Formula; Symmetry; Theory; Remark; Formation energy [eV atom⁻¹]
TiNbGe₄; F222, No. 22; r²SCAN+SOC; -; -0.36
Al₃AsSb₂; I4̄m2, No. 119; PBEsol+D3(BJ); -; -0.12
CdMgZnSSe2; Cc; WC; -; -0.87
NbRhAl₂; P4/mmm, No. 123; DFT (LDA); -; -0.68
Li₃NbTe₄; P4̄3m, No. 215; PET-MAD-S 1.6 (machine-learned potential); -; -0.82
ordered Hg₀.₅Cd₀.₅S; P3m1, No. 156; PET-OMAD-S (machine-learned potential); -; -0.41
C15 Laves phase TaV₂; -; DFT (LDA); -; -0.10
ordered Sc₂Si₀.₅Ge₀.₅S; I4̄m2, No. 119; DFT-HSE06; -; -1.48
Sr2ScO3H; I4mm; DFT-r2SCAN; -; -2.82
Cs₂MgGeTe₄; I4̄2m, No. 121; SCAN; doubtful: it includes the strain energy of another functional's geometry; -0.83
MnHgS₂; Pmc2₁, No. 26; DFT-r2SCAN; not the ground state; -0.66
LaAgO₃; R3̄c, No. 167; DFT-HSE06; -; -1.55
Mg₃WAs₃; Cmcm, No. 63; DFT-PBEsol; -; -0.05
perovskite-type LaRh₃B; -; DFT-HSE06; -; -0.89
Ti5Rh3; P4/mmm; vdW-DF2; -; -0.64
Ba₂ZnIn; P4/mmm, No. 123; mBEEF; -; -0.33
MgH₄O₂I₂; C2/m, No. 12; SevenNet-l3i5 (machine-learned potential); -; -1.12
BaMgAg; P6̄m2, No. 187; DFT-r2SCAN; -; -0.15
ZrAu₃; I4/mmm, No. 139; r²SCAN+SOC; -; -0.52
CaZr2SO8; Cmmm; DFT-r2SCAN; -; -2.55
Pt7Cu; Fm-3m; N12; -; -0.08
LiHg₂TlSe₂O₂; C2, No. 5; DFT-PBEsol; -; -0.53
CaLa₂AgAl₃Ge₂; Amm2, No. 38; PET-OMat-S (machine-learned potential); -; -0.58
ordered Zn₀.₅Cd₀.₅I₂; P222₁, No. 17; r²SCAN+D3(BJ)-ATM; doubtful: it includes the strain energy of another functional's geometry; -0.93